Calculated properties

Q: What does HSE06 give for strontium lanthanum gold selenide (SrLaAuSe3) in P2_1/m?
A: The theoretical VBM–CBM gap is 0.96 eV.

Task: estimate the r²SCAN result for the Nb-Mo compound NbMo2 in Fmmm.
Answer: atomic volume 16.3 Å3/atom

Q: What does r²SCAN give for MgRuTeO6 in P4_2nm?
A: The ⟨q_Bader⟩(Mg) is 1.77 e, the ⟨q_Bader⟩(Ru) is 1.96 e, the ⟨q_Bader⟩(Te) is 3.36 e and the ⟨q_Bader⟩(O) is -1.18 e.

Task: estimate the r²SCAN+U result for zirconium vanadium fluoride (Zr3VF15) in R-3c.
Answer: effective hole mass parallel to the ab plane 45 m₀

Q: What does r²SCAN give for silver trifluoride in P6_122?
A: The silver 4d occupation number per atom is 8.9, the centre of gravity of the occupied Ag 4d states with respect to the top of the valence band is -3.50 eV, the fluorine 2p occupation number per atom is 5.5 and the centre of gravity of the occupied F 2p states with respect to the top of the valence band is -2.83 eV.

Task: estimate the r²SCAN+rVV10 result for the Mössbauer hyperfine parameters of 119Sn in cesium potassium tin fluoride (CsKSnF4) in I4mm.
Answer: isomer shift (IS) at the Sn site relative to CaSnO3 or SnO2 3.13 mm/s, QS(Sn) 1.93 mm/s, EFG tensor eigenvalue Vzz for Sn -23.2 ×10²¹ V/m² and asymmetry parameter of the electric field gradient at Sn 0.00

Task: estimate the r²SCAN shifted to the HSE06 gap result for cesium rhenium oxide (Cs5ReO6) in C2/m.
Answer: optical absorption edge at 1 μm⁻¹ (direct transitions only) 3.92 eV, theoretical absorption onset energy minus bandgap 0.31 eV, optical absorption edge at 10 μm⁻¹ (direct transitions only) 4.10 eV, absorption coefficient at 589 nm from direct transitions 0.00 per μm and maximum theoretical PV efficiency for a 0.5-micrometer-thick absorber (direct absorption only) 0.1 %

Q: What does r²SCAN give for the Ba-In-Ga compound Ba3In2Ga4 in P3m1?
A: The plasma energy ħω_p is 2.28 eV, the √⟨v_F²⟩ is 4.05 ×10⁵ m/s, the ρ0λ product is 43.4 ×10⁻¹⁶ Ω m², the ωp,min is 0.89 eV, the ωp,max is 2.72 eV and the ρλ product along the best axis is 31.2 ×10⁻¹⁶ Ω m².

Task: estimate the r²SCAN+rVV10 result for K2ZrBr4Cl2 in C2/m.
Answer: hull distance 7 meV/atom, E_coh per atom 3.80 eV atom⁻¹ and ρ_calc 3.41 g/cm³

Q: What does r²SCAN give for lithium americium tungsten oxide (LiAmW2O8) in P2/c?
A: The hull distance is 10 meV/atom, the E_coh per atom is 6.15 eV atom⁻¹, the ρ_calc is 8.05 g/cm³ and the ΔEf with SOC is -2.600 eV atom⁻¹.

Q: What does r²SCAN give for inverse Heusler Fe2CoGe?
A: The N(EF) is 0.67 per eV per atom.

Task: estimate the r²SCAN shifted to the HSE06 gap with spin–orbit coupling result for C10H12I4N2Pb in P2_1/c.
Answer: index of refraction at 589 nm along a principal axis tilted 24° from a 2.45, refractive index n along [010] at λ = 589 nm 2.51 and refractive index n for 589 nm light polarised at 24° to the c axis 2.51